{"formula": "orthorhombic LaMoN₃", "sg": "Ama2, no. 40", "xc": "r²SCAN", "remark": "has imaginary modes; without LO-TO splitting", "highest zone-center phonon [cm⁻¹]": 927}
{"formula": "orthorhombic SrIn₂Se₄", "sg": "Cccm, no. 66", "xc": "r2SCAN+rVV10", "remark": "without LO-TO splitting", "highest zone-center phonon [cm⁻¹]": 251}
{"formula": "tetragonal Hg₄BeSe₅", "sg": "I-4, no. 82", "xc": "r2SCAN+rVV10", "remark": "without LO-TO splitting", "highest zone-center phonon [cm⁻¹]": 450}
{"formula": "monoclinic BaCuCrTe₃", "sg": "P2₁/m, no. 11", "xc": "r2SCAN+rVV10", "remark": "without LO-TO splitting", "highest zone-center phonon [cm⁻¹]": 226}
{"formula": "Sr4PBr5", "sg": "C2/m", "xc": "r2SCAN+rVV10", "remark": "without LO-TO splitting", "highest zone-center phonon [cm⁻¹]": 245}
{"formula": "orthorhombic ZrCr₂", "sg": "Cmcm, no. 63", "xc": "r²SCAN", "remark": "without LO-TO splitting", "highest zone-center phonon [cm⁻¹]": 311}
{"formula": "tetragonal LaCoSi₃", "sg": "I4mm, no. 107", "xc": "r²SCAN", "remark": "without LO-TO splitting", "highest zone-center phonon [cm⁻¹]": 353}
{"formula": "tetragonal La₂Be₂GeO₇", "sg": "P-42₁m, no. 113", "xc": "r²SCAN", "remark": "without LO-TO splitting", "highest zone-center phonon [cm⁻¹]": 928}